Calculated properties

Calculations on Hf3AuN in Pm-3m with PET-OMat-S (machine-learned potential) yield a compression modulus of 171 GPa. Calculations on Nb$_{4}$RuTa$_{5}$ in P4/mmm with DFT (PBEsol) yield a compression modulus of 209 GPa. With DFT (PBEsol), we obtain for ScPt2Ge in Cmcm a compression modulus of 177 GPa. With PET-OMat-S (machine-learned potential), we obtain for Ru2Co8In5Ga in I4/mmm a compression modulus of 139 GPa.